Computed values

Ca2Ta2O7 (Fd-3m), As substituting for O (next to 4 Ca), 1 in 28
functional: WC
net spin moment of the cell: 1 μB
largest spin moment on one atom: 0.629 μB

tetragonal Ge2MgSrZn (No. 119), Ge_{Zn}^{0} center, 25-atom supercell, referenced to the pure elements
functional: PET-OMat-S (machine-learned potential)
formation energy: 0.59 eV

orthorhombic Bi2Ca3HNa (No. 71)
functional: r2SCAN meta-GGA
formation energy: -0.91 eV/atom

monoclinic Hf3Pt2Se10 (No. 12), isolated sheet, 1L
functional: r2SCAN+D3(BJ)+SOC
electron affinity: 4.57 eV

tetragonal CrPd4 (No. 87), (1 1 0) slab, thickness t = 4.3 Å
functional: r2SCAN meta-GGA
remark: not the ground state
work function: 4.72 eV

triclinic ordered In0.5Ga0.5AlBP3 (No. 1)
functional: r2SCAN meta-GGA
mean distance from Ga to its 4 nearest neighbours: 2.366 Å

trigonal PbSeTeZn (No. 156), isolated sheet, 2-layer slab
functional: r2SCAN+D3(BJ)
remark: doubtful
ionization potential: 5.62 eV

rhombohedral Al2Ga2NP3 (No. 160), P_{N}^{0} center, 32-atom supercell, referenced to the pure elements
functional: SevenNet-l3i5 (machine-learned potential)
formation energy: -0.43 eV

tetragonal PbSr3Te4 (No. 123), (1 1 0) slab, thickness t = 16.4 Å
functional: r2SCAN+rVV10
surface energy: 0.41 J/m2

tetragonal Ga5Ni (No. 140), Co_{Ni} center, site fraction 1/4
functional: optB88-vdW
remark: doubtful: it includes the strain energy of another functional's geometry
substitution energy: 0.11 eV

trigonal CrHf2N3 (No. 164), Al_{Cr} center, site fraction 1/8
functional: r2SCAN meta-GGA
substitution energy: -0.42 eV

cubic RhSbY (No. 216)
functional: vdW-DF2
density of states within about 0.4 eV of the Fermi level: 0.952 states/eV per atom

rhombohedral C3SiTi8 (No. 166)
functional: DFT (PBEsol)
density of states within about 0.4 eV of the Fermi level: 0.699 states/eV per atom

monoclinic Ca4Eu2Pb5Sn3 (No. 5)
functional: MACE-MPA-0 (machine-learned potential)
formation energy: -0.45 eV/atom

orthorhombic Ge3NiPt2Ti3 (No. 44), Al_{Ge} center (next to 2 Ni, 2 Pt and 6 Ti), site fraction 1/12
functional: r2SCAN meta-GGA
substitution energy: 0.73 eV

cubic BiCu7O12 (No. 204), Bi_{Cu}^{0} center (4-fold site), 40-atom supercell
functional: r2SCAN meta-GGA
density of states within about 0.4 eV of the Fermi level: 0.349 states/eV per atom

hexagonal Fe3RuY2 (No. 194)
functional: DFT (PBEsol)
formation energy: -0.13 eV/atom

trigonal BaFeO6Os (No. 149)
functional: DFT-LDA
remark: doubtful
density of states within about 0.4 eV of the Fermi level: 0.544 states/eV per atom
spin polarisation near the Fermi level: -34.75 %
largest spin moment on one atom: 1.087 μB

NbPt3 (I4/mmm), Pd substituting for Pt (site 1 of 2), 6.67% Pd
functional: r2SCAN meta-GGA
lattice constant a: 3.940 Å
lattice constant c: 8.042 Å
mean distance from the doped site to its 12 nearest neighbours: 2.801 Å
change in volume per atom: -0.192 %

Co4PtNi (Pmm2), (110) surface, 6.2 Å film
functional: r2SCAN meta-GGA
work function: 4.98 eV

hexagonal CGeHfZr (No. 187), V_{Zr}^{0} center, 32-atom supercell, referenced to the pure elements
functional: TM
remark: doubtful: it includes the strain energy of another functional's geometry
formation energy: 5.14 eV

LaRhGa4Ge2 (P4/mmm)
functional: HSE06 hybrid DFT
bulk modulus: 93 GPa

SiC (Imm2), neutral Si-on-C antisite (site 3 of 3), 30-atom cell
functional: r2SCAN meta-GGA
density of states within about 0.4 eV of the Fermi level: 0.127 states/eV per atom

LiNi2Si, (110) slab, ca. 10 Å thick, outermost lithium exchanged for cadmium
functional: DFT-LDA
density of states within about 0.2 eV of the Fermi level: 0.571 states/eV per atom

monoclinic BaCuIr (No. 12)
functional: PET-OMat-S (machine-learned potential)
remark: without LO-TO splitting
highest zone-center phonon: 233 cm-1

CrZn4 (I4/m)
functional: r2SCAN meta-GGA
magnetic moment: 0.76 μB/atom

tetragonal CdGeK2Se4 (No. 82), (1 0 0) slab, thickness t = 11.3 Å
functional: HISS
electron affinity: 3.39 eV

Bi2I2STe, isolated sheet
functional: HSE06 hybrid DFT
lattice constant a: 4.281 Å
lattice constant b: 7.563 Å
height between the outermost atoms: 3.879 Å

monoclinic Li2MnO6Te (No. 5)
functional: DFT (PBEsol)
largest spin moment on one atom: 2.477 μB

monoclinic As4Si2Sr3 (No. 15), (0 0 1) slab, thickness t = 9.3 Å
functional: DFT (PBEsol)
surface energy: 0.47 J/m2

Sr3Cu2Zn2Sb4 (P-3m1), Mg substituting for Cu, 1 in 8
functional: DFT (PBEsol)
theoretical gap between filled and empty levels: 0.000 eV

monoclinic C2N3Ti8 (No. 12), (1 1 0) slab, thickness t = 10.2 Å
functional: r2SCAN meta-GGA
surface energy: 2.57 J/m2